When the neutral As_In defect in trigonal AlAs₃GaIn (#156) (24-atom supercell) is calculated with DFT (PBE), the mean outward shift of the defect site's first shell of neighbours is 0.003 Å and the largest shift of a host atom is 0.073 Å.
We ran AM05 on tetragonal Ca₂Cl₂CuO₂(100) (#139) (3.8 Å slab) and found that its work function is 5.28 eV.
We ran PBE0@PBE on a free-standing 2D crystal of Mo₃S₄Se₂ (remark: doubtful) and found that its electron affinity is 3.21 eV.
We ran HSEsol on orthorhombic ordered GaAs₀.₄Sb₀.₆(100) (#44) (8.4 Å slab) and found that its electron affinity is 3.79 eV.
When rhombohedral AlAsInP(11-20) (#160) (8.2 Å slab) is calculated with RPBE+D3, the ionization potential is 5.23 eV.
We ran PBE+D3(BJ) on the Bi_Te defect (site 3 of 3) in trigonal ordered GaTe₀.₇₅Se₀.₂₅ (#164) (1 of 18 replaced) and found that its substitution energy is 1.25 eV.
When monoclinic Li₂O₄Se (#14) is calculated with PBE+D3 (remark: doubtful: it includes the strain energy of another functional's geometry), the formation energy is -1.52 eV/atom. Experiment gives Li2O4Se (R-3) a formation enthalpy of -1127.7 kJ/mol (single crystal, 298.15 K, solution calorimetry).
We ran DFT (LDA) on a (100) slab of MnO₂ (≈9 Å thick, O → Se substitution at the outermost O sites) and found that its work function is 5.40 eV.
We ran DFT (PBEsol) on the neutral S_Se defect (next to 1 Hf and 2 Zr) in a sheet of Hf₂S₃Se₃Zr (27-atom supercell) and found that its ionization potential is 5.81 eV.
We ran DFT (PBEsol) on the Zn_Rh defect (site 1 of 3) in trigonal Co₃Rh₃Ru₂ (#156) (8.33% Zn substitution) and found that its largest spin moment on one atom is 1.746 μB.
When L10 CoPt(110) (7.6 Å slab) is calculated with DFT (r2SCAN), the magnetic moment is 1.25 μB/atom.
When the (100) surface of Os4Cd3Si3 (C2/m) (14.0 Å film) is calculated with DFT (PBEsol), the work function is 3.90 eV.
When tetragonal Cd₂SSe₂Zn(100) (#119) (6.3 Å slab) is calculated with DFT (r2SCAN), the mean distance to the nearest neighbour is 2.472 Å, the distance between the film's outermost nuclei is 4.566 Å and the shortest distance between two atoms is 2.412 Å.
When monoclinic CoGeNiSi(100) (#4) (4.6 Å slab) is calculated with WC, the work function is 4.68 eV.
When a sheet of BiSbSe3 (R3m) (1 layer) is calculated with PBE+D3(BJ), the cleavage energy is 0.41 J/m2.
We ran DFT (PBEsol) on monoclinic La₂MgO₆Ti(010) (#14) (5.6 Å slab) and found that its mean distance to the nearest neighbour is 1.993 Å, its distance between the film's outermost nuclei is 4.762 Å and its shortest distance between two atoms is 1.827 Å.